Computed values

RPBE//r2SCAN+rVV10 predicts that the etch step *Ni + *I → NiI(g) (the Ni is an adatom, and takes I from the terrace) on Ni(111) with 1.2×10¹⁴ I/cm² on its terrace (0.83 nm² cell) (remark: not checked against measurements) has a reaction energy excluding product desorption of -0.01 eV and a reaction energy to the adsorbed product in its most stable configuration found of -0.12 eV.
a mean-field microkinetic model on optB88-vdW//rev-vdW-DF2 (worse than guessing on published processes) predicts that ABC-type thermal ALD of Ir on Ir(100) (A = Ir(C2H4)2Cp, B = O$_{3}$, C = H$_{2}$) (doses: 10 Pa for 2 s then 100 Pa for 10 s then 100 Pa for 10 s, with 5 s purges) (remark: this model missed its lab check; the model has no sink for the precursor's carbon, so any that stays limits growth; no sign that the precursor is stable; near this end, the outcome rests on a by-product's vapour pressure, which is very unsure; near this end, etching may be this functional's error) has an upper temperature limit of the ALD window (scanned from 50 to 400 °C) of 375 °C.
r2SCAN on r2SCAN+rVV10 geometries predicts that an O atom (in Cl2MoO2; bonded to Mo, and to Si of the surface) of reacted MoO2Cl2 (turned into Cl3MoO2 (with Cl from the slab, on Si)) on dimerized (100) surface of Si$_{0.5}$Ge$_{0.5}$ with (2×1) periodicity and one chlorine atom adsorbed on each dimer atom (coverage 0.82 per nm²) (remark: one random arrangement of the alloy; other products may be lower) has a ground-state Bader charge of O of -1.31 e.
RPBE ΔSCF on r2SCAN+rVV10 geometries predicts that a C atom (bonded to 3 H and C; one of 2 alike) of intact adsorbed iPrOH on clean NiSi(010) (Pnma setting, b the shortest axis) (coverage 0.89 per nm²) (remark: not checked against measurements; the thin slab distorts; the surface is metastable, as it has a lower form; the hole is probably overscreened in this small cell) has a core-level C 1s binding-energy shift (relative to C bonded to 3 H and C in gaseous iPrOH, a mean over 2 such atoms, after adding the adsorbate-free surface's work function) of -0.54 eV.
rev-vdW-DF2 gives an adsorbed P atom on the Cu(100) surface (1.7 P atoms/nm², most stable site) a vertical offset of P above the highest atoms of the clean substrate of 1.36 Å, a minimum P–Cu interatomic distance of 2.26 Å and a net Bader charge of P of -0.30 e.
ωB97X-D3(BJ) predicts that the prereaction complex for the ligand exchange ReCl$_{5}$(g) + SiH$_{3}$N(CH$_{3}$)$_{2}$(g) → Re(N(CH$_{3}$)$_{2}$)Cl$_{4}$(g) + SiH$_{3}$Cl(g) (triplet) has a Re-Cl internuclear distance for the bond broken in going from reactants to products of 2.30 Å, a Mayer bond order for the rhenium–chlorine bond that undergoes cleavage in the reaction of 1.02, a Si-N internuclear distance for the bond broken in going from reactants to products of 1.81 Å, a Mayer bond order for the silicon–nitrogen bond that undergoes cleavage in the reaction of 0.85, a separation of the rhenium and nitrogen atoms between which the reaction forms a bond of 2.29 Å and a rhenium-nitrogen bond order from Mayer analysis for the bond that the reaction forms of 0.42.
rev-vdW-DF2 gives an ordered monolayer of the phosphonic acid C10H6F17O3P (R-PO(OH)2 → RPO3H* + H*, R = 1H,1H,2H,2H-perfluorodecyl, H* on a surface anion) on uncoated hexagonal La$_{2}$O$_{3}$ (0001) (3.74 molecules per nm², 2 per cell) (remark: protons moved, so the layer isn't quite the equation's product; includes a rearrangement of the surface) a no. of gauche bonds in tails of 0 per cell, an average number of bonds formed with the substrate of 6 per molecule and an average length of the bonds between the molecule's oxygen and surface lanthanum of 2.63 Å.
LAK ΔSCF on r2SCAN geometries predicts that an O atom (neighbours Zn at 1.93 Å (which has 3 O), Zn at 2.01 Å (4 O), In at 2.18 Å (6 O), In at 2.20 Å (5 O); 2.59 Å from the defect) at an O vacancy (charge +2; the missing O was bonded to 3 In and 1 Zn; nearest metals In at 2.2 Å, Zn at 2.2 Å, In at 2.5 Å, In at 2.5 Å and Zn at 3.2 Å) in amorphous In-Zn oxide (In:Zn = 1:2) (remark: not checked against measurements; a learned potential made the glass; includes a lasting rearrangement of the glass; without the cell's charged background, about 0.2 eV higher per unit of positive charge) has a ΔE$_{B}$(O 1s) with respect to the pristine-film O average of 0.31 eV.
r2SCAN+rVV10 gives wurtzite GaN with Mg on 12.5% of the cation sites and W on 4.17% of the cation sites (stress-free, one quasi-random Ga40Mg6W2N48 cell) (remark: not checked against measurements) a square of the thickness-mode electromechanical coupling factor k$_{t}$ of 2.6 %.
HSE gives Li on Al's site next to Sc on Al's site in wurtzite AlN in P63mc (charge 0, spin 1, about Cs symmetry, nucleus: Sc with 5 N at 2.02 to 2.88 Å, part of the defect, 4.42 Å from the atom with the most spin) (remark: transition-metal guests' couplings missed their lab check) a ⁴⁵Sc hyperfine tensor eigenvalue closest to zero of -0.44 MHz, a principal ⁴⁵Sc hyperfine coupling constant (second largest in magnitude) of -0.44 MHz, a largest-magnitude principal value of the ⁴⁵Sc hyperfine tensor of 5.16 MHz and a ⁴⁵Sc contact hyperfine coupling due to core spin polarization of -0.50 MHz.
r²SCAN predicts that diffusion of interstitial antimony in hexagonal GeO$_{2}$ (path: the lowest for long-range travel along one line, charge +3) (remark: not checked against measurements) has an activation energy for migration of 0.86 eV.
r²SCAN predicts that an In atom (bonded to 5 O and 1 H; to 6 O without the defect; 2.05 Å from the defect) at an O vacancy holding one H (charge +1; as H on metal; the missing O was bonded to 2 In and 2 Ga; nearest metals Ga at 1.6 Å, In at 2.2 Å, In at 2.3 Å, Ga at 2.6 Å and Ga at 3.6 Å) in a-InGaO (In:Ga = 1:1) (remark: not checked against measurements; a learned potential made the glass; without the cell's charged background, about 0.2 eV higher per unit of positive charge; with the core hole its sign may differ) has an In 1s binding energy shift in the initial-state approximation, relative to the In mean in the pristine film of -0.14 eV and an In 1s BE shift (initial state only, same atom, defective minus pristine) of 0.39 eV.